According to harmonic transition-state theory on r²SCAN+rVV10//rev-vdW-DF2, the reaction SiCl2F2* → SiClF2* + Cl* on Ni-terminated δ-Ni2Si(100) (axes b < a < c) (remark: the same calculation in rev-vdW-DF2 missed its lab check on barriers) has a log10(kf/s⁻¹) at 200 °C of 9.3, a log10(kf/s⁻¹) at 300 °C of 9.9, a log10(kf/s⁻¹) at 400 °C of 10.2, a log10 of the site-normalized backward rate constant in s⁻¹ at unit coverages, 300 °C of 0.1 and a log10 of the reactive sticking coefficient at 300 °C of 0.0.
According to r²SCAN+rVV10, a free-standing (100) film of 8 cation layers cut from tetragonal (P42/nmc) HfO2 (indexed on a 3.6 × 3.6 × 5.2 Å cell, with 1 × (O added as a peroxide) on each face per 37 Å² cell) (remark: not checked against measurements; it may have no barrier to the lower form; only metastable) has an interlayer separation Δz between cation planes 1 and 2 (plane 1 at the surface, two-face average) of 1.446 angstrom, an interlayer separation Δz between cation planes 2 and 3 (plane 1 at the surface, two-face average) of 1.976 angstrom, an interlayer separation Δz between cation planes 3 and 4 (plane 1 at the surface, two-face average) of 1.722 angstrom and an interlayer separation Δz between cation planes 4 and 5 (plane 1 at the surface, two-face average) of 1.831 angstrom.